Formula  Symmetry  Case  Method  Substitution energy E_sub [eV]
cubic InAu₂Lu  #225  point defect Mg_In, site fraction 1/8  r2SCAN meta-GGA  -0.5
zinc silicate-II  -  point defect In_Si, site fraction 1/4  MACE-MPA-0+D3(BJ) (machine-learned potential)  5.8